{"formula": "Sc(OH)3", "sg": "R-3", "xc": "HSE06, on the structure from r²SCAN", "electronic permittivity in HSE06": 2.92}
{"formula": "Zn4Ta2O9", "sg": "No. 165", "xc": "HSE06, on the structure from r²SCAN", "electronic permittivity in HSE06": 4.18}
{"formula": "Sc3AlO6", "sg": "No. 148", "xc": "HSE06, on the structure from r²SCAN0", "electronic permittivity in HSE06": 3.75}
{"formula": "Na3Sr2SbO6", "sg": "No. 12", "xc": "HSE06, on the structure from PBE0", "electronic permittivity in HSE06": 2.97}
{"formula": "gadolinium zirconate (Gd2Zr2O7)", "sg": "No. 227", "xc": "HSE06, on the structure from r²SCAN", "electronic permittivity in HSE06": 4.19}
{"formula": "CrO(PO4)", "sg": "No. 85", "xc": "HSE06, on the structure from r²SCAN+rVV10", "electronic permittivity in HSE06": 3.95}
{"formula": "zircon (ZrSiO4)", "xc": "HSE06, on the structure from r²SCAN", "electronic permittivity in HSE06": 3.69, "measured": "electronic permittivity = 3.84 (zircon, above 10^12 Hz)"}
{"formula": "LiHgI3", "sg": "Cmc21", "xc": "HSE06, on the structure from r²SCAN+rVV10", "electronic permittivity in HSE06": 4.56}
{"formula": "BaZn2O3", "sg": "No. 71", "xc": "HSE06, on the structure from r²SCAN", "electronic permittivity in HSE06": 4.08}
{"formula": "SnAs4O12", "sg": "Pbcn", "xc": "HSE06, on the structure from r²SCAN", "electronic permittivity in HSE06": 2.63}
{"formula": "Sr2NbN3", "sg": "No. 15", "xc": "HSE06, on the structure from r²SCAN+rVV10", "electronic permittivity in HSE06": 5.30}
{"formula": "Ti(SeO3)2", "sg": "No. 14", "xc": "HSE06, on the structure from r²SCAN", "electronic permittivity in HSE06": 4.01}